Simulation summary

ordered KI0.5Br0.5 (R-3m) | GGA-PBE | ρ_calc 2.83 g/cm^3 | signed distance to the hull of all other phases (positive above) 6 meV/atom | cohesive energy E_c 2.74 eV/atom
Ga2HfBr6 (P-31m) | r²SCAN+rVV10 | ρ_calc 4.51 g/cm^3 | signed distance to the hull of all other phases (positive above) 52 meV/atom | cohesive energy E_c 3.50 eV/atom
Tl3TaTe4 (I-43m) | r2SCAN meta-GGA | ρ_calc 7.30 g/cm^3 | signed distance to the hull of all other phases (positive above) -28 meV/atom | cohesive energy E_c 3.31 eV/atom
W2MoN2 (R-3m) | r2SCAN meta-GGA | ρ_calc 14.49 g/cm^3 | cohesive energy E_c 6.60 eV/atom | D(E_F) 0.49 per eV per atom
Ba2IrO4 (I4/mmm) | HSE06+D3 | ρ_calc 8.53 g/cm^3
CoMnRhS4 (Imma) | r2SCAN meta-GGA | ρ_calc 4.82 g/cm^3 | signed distance to the hull of all other phases (positive above) 10 meV/atom | cohesive energy E_c 4.32 eV/atom
LaPtSi3 (I4mm) | GGA-PBE | ρ_calc 7.49 g/cm^3 | signed distance to the hull of all other phases (positive above) -23 meV/atom | cohesive energy E_c 5.54 eV/atom | D(E_F) 0.29 per eV per atom
CaPt(OH)6 (R3) | r²SCAN+rVV10 | ρ_calc 4.46 g/cm^3 | signed distance to the hull of all other phases (positive above) 20 meV/atom | cohesive energy E_c 4.15 eV/atom
Sr2AlOsO6 (Fm-3m) | HSE06 hybrid DFT | ρ_calc 7.10 g/cm^3
huntite (CaMg3(CO3)4) | r2SCAN meta-GGA | ρ_calc 2.89 g/cm^3 | signed distance to the hull of all other phases (positive above) 5 meV/atom | cohesive energy E_c 5.85 eV/atom; vs experiment: density 2.88 g/cm³ (huntite, X-ray)
K3Ag3Bi2 (R-3m) | r2SCAN meta-GGA | ρ_calc 5.55 g/cm^3 | signed distance to the hull of all other phases (positive above) -7 meV/atom | cohesive energy E_c 2.31 eV/atom
CuAl2-type iron digermanide | r2SCAN meta-GGA | ρ_calc 7.77 g/cm^3 | signed distance to the hull of all other phases (positive above) 130 meV/atom | cohesive energy E_c 4.05 eV/atom | D(E_F) 0.15 per eV per atom; vs experiment: density 7.7 g/cm³ (tetragonal)
Li6O(CO3)2 (Immm) | r2SCAN meta-GGA | ρ_calc 2.01 g/cm^3 | signed distance to the hull of all other phases (positive above) 72 meV/atom | cohesive energy E_c 4.92 eV/atom
Ni2O3 (Ia-3) | r²SCAN+U | ρ_calc 5.81 g/cm^3 | D(E_F) 0.275 per eV per atom; vs experiment: Ni2O3 (phase not stated): density 4.83 g/cm³
Cs2Au2Bi (P-3m1) | r2SCAN meta-GGA | ρ_calc 7.14 g/cm^3 | signed distance to the hull of all other phases (positive above) 36 meV/atom | cohesive energy E_c 2.53 eV/atom
Cs2Ba2V3F12 (P-3) | r²SCAN+U | ρ_calc 5.02 g/cm^3